Simulation summary

Task: estimate the rigid-ion Morse (force field) result for SnSi3O8 in C2/m (+1% biaxial strain in the (100) plane).
Answer: strain energy per atom 2.837 meV/atom and average in-plane stress (tensile positive) 4.909 GPa

Task: estimate the PBEsol result for BaSrZr2O6 in Amm2, No. 38 (+3.6% (001) biaxial strain, out-of-plane dimension fixed) (remark: doubtful).
Answer: hole conductivity effective mass (directional harmonic mean) 1.530 mₑ and strain energy per atom 39.34 meV/atom

Q: What does PBEsol give for Ga5P2As2Sb in Imm2, No. 44?
A: The B0 is 70 GPa.

Task: estimate the PBEsol result for TiHf2NbO8 in Cmm2, No. 35.
Answer: density of states N(E) averaged over approximately EF ± 0.4 eV 0.401 states/eV per atom, near-EF spin polarization 47.83 % and largest single-site spin moment (m_max) 0.340 Bohr magnetons

Task: estimate the LDA result for a sheet of germanium monoselenide.
Answer: CBM depth below vacuum 3.56 eV

Q: What does SevenNet-l3i5 (machine-learned potential) give for Li2NbSbO6 in R-3?
A: The atomic volume is 11.0 Å³/atom.

Q: What does PBE give for Ti2CuAl in Pmmm?
A: The B0 is 118 GPa.

Task: estimate the PET-OMAD-S (machine-learned potential) result for K2As4S7 in C2/c.
Answer: Voigt–Reuss–Hill shear modulus 10.34 GPa, aggregate Young's modulus Y (VRH) 26.34 GPa, Poisson's ratio (Hill) 0.274, speed of sound (longitudinal, polycrystalline) 3.245 km s⁻¹, transverse sound velocity vt of the polycrystalline aggregate 1.810 km s⁻¹ and θD from the mean sound velocity 206.9 K